HSE06+D3 predicts that Ga₃As₂P in Cmc2₁, No. 36 has a computed band gap Eg of 1.75 eV.

hybrid DFT (HSE06) predicts that the copper indium niobium oxide CuIn₄Nb₅O₂₀ in P-1, No. 2 has a computed band gap Eg of 1.84 eV.

r2SCANh gives the vanadium sulfide VS in P2₁/m, No. 11 a computed band gap Eg of 1.90 eV.

hybrid DFT (HSE06) predicts that the zirconium tin oxide ZrSn₂O₆ in P-31m, No. 162 has a computed band gap Eg of 5.12 eV.

hybrid DFT (HSE06) gives the cesium hafnium oxide Cs₂HfO₃ in Cmcm, No. 63 a computed band gap Eg of 5.43 eV.

DFT (r2SCAN) predicts that the uranium rhenium boride UReB₄ in P-3m1, No. 164 has a computed band gap Eg of 0.00 eV.

r2SCAN+rVV10 predicts that the magnesium indium telluride MgIn₂Te₄ in I-4, No. 82 has a computed band gap Eg of 1.66 eV.

r2SCANh gives the strontium lanthanum aluminum oxide SrLa₃Al₄O₁₂ in P4/mmm, No. 123 a computed band gap Eg of 0.00 eV.

hybrid DFT (HSE06) gives the sodium bismuth niobium oxide Na₂BiNbO₆ in R3, No. 146 a computed band gap Eg of 2.92 eV.

hybrid DFT (HSE06) predicts that the silver iron fluoride AgFe₂F₇ in P-1, No. 2 has a computed band gap Eg of 2.27 eV.

hybrid DFT (HSE06) gives PbTe₂₃S₁₁O₈₀(SO₄) in P1, No. 1 a computed band gap Eg of 2.58 eV.

hybrid DFT (HSE06) gives the lanthanum manganese oxide La₂Mn₃O₉ in P-3c1, No. 165 a computed band gap Eg of 2.19 eV.

hybrid DFT (HSE06) predicts that the lead tungsten nitride Pb₃WN₄ in R3m, No. 160 has a computed band gap Eg of 2.83 eV.

hybrid DFT (HSE06) predicts that the magnesium mercury technetium telluride Mg₈Hg₃TcTe₁₂ in P1, No. 1 has a computed band gap Eg of 1.91 eV.

hybrid DFT (HSE06) predicts that the strontium beryllium iodide SrBeI₄ in I4₁/amd, No. 141 has a computed band gap Eg of 4.67 eV.

hybrid DFT (HSE06) predicts that BaSiP₂ in I-42d, No. 122 has a computed band gap Eg of 1.41 eV.

hybrid DFT (HSE06) predicts that Li₂Ge(OH)₆ in P-3, No. 147 has a computed band gap Eg of 6.47 eV.

hybrid DFT (HSE06) gives CuMgBeInTe₄ in I-4, No. 82 a computed band gap Eg of 1.54 eV.

hybrid DFT (HSE06) gives CaAgPO₄ in Cmcm, No. 63 a computed band gap Eg of 3.79 eV.

HSE06+D3 predicts that Nb₂Mo₃S₈Cl₂ in R3m, No. 160 has a computed band gap Eg of 0.89 eV.

DFT-PBEsol gives the titanium carbide Ti₃C in P-3m1, No. 164 a computed band gap Eg of 0.00 eV.

hybrid DFT (HSE06) predicts that the yttrium iodide YI₃ in R-3, No. 148 has a computed band gap Eg of 3.67 eV.

r2SCAN+rVV10 predicts that MgGa₃OS₄Cl in P-3m1, No. 164 has a computed band gap Eg of 1.65 eV.

hybrid DFT (HSE06) predicts that the magnesium vanadium sulfide Mg₃VS₄ in R-3m, No. 166 has a computed band gap Eg of 3.10 eV.